First-principles data

mBEEF predicts that Br<sub>4</sub>CsF<sub>4</sub>Rb<sub>3</sub> (Amm2) (remark: doubtful: it includes the strain energy of another functional's geometry) has a mixing energy relative to RbBrF and CsBrF in the I4/mmm structure of 6.192 meV/atom.
HSEsol gives the (0 0 1) surface of B-O<sub>5</sub>Ta<sub>2</sub> (C2/c) (slab thickness = 8.0 Å) (remark: doubtful: it includes the strain energy of another functional's geometry) an E<sub>surf</sub> of 1.75 J m-2.
HISS+SOC gives the (1 0 0) surface of ordered In<sub>0.2</sub>Ga<sub>0.8</sub>Sb (I-4) (slab thickness = 19.6 Å) an electron affinity of 3.85 eV.
BEEF-vdW predicts that CoNi3Cu4 (Cmm2) has an electronic DOS in a window of about ±0.4 eV centered on the Fermi energy of 1.064 states/eV per atom, a DOS spin polarization near E<sub>F</sub> of -52.79 % and a largest local magnetic moment (spin contribution) of 1.603 Bohr magnetons.
HSE06 gives a cadmium dopant on a zinc site (CdZn) in BaLa<sub>2</sub>S<sub>5</sub>Zn (I4/mcm) (1/4 substitution) a theoretical largest E<sub>g</sub> near the Fermi energy of 2.219 eV and a theoretical highest occupied to lowest unoccupied eigenvalue gap of 2.219 eV.
HSE06 predicts that HfO<sub>6</sub>Pb<sub>2</sub>Zr (R-3) has a ΔH<sub>f</sub> of -2.62 eV atom⁻¹.
mBEEF predicts that Pb substituting for Ti (site 2 of 2) in Ti4MnSe8 (R-3m) (1 in 16) (remark: doubtful: it includes the strain energy of another functional's geometry) has an energy of substitution of 2.94 eV.
HSE12s predicts that a neutral interstitial hydrogen atom (H<sub>i</sub>) in FePd<sub>9</sub>Sn<sub>2</sub> (P4/mmm) (24-site supercell) has a net spin magnetisation per cell of 9.043 Bohr magnetons and a largest local magnetic moment (spin contribution) of 4.066 Bohr magnetons.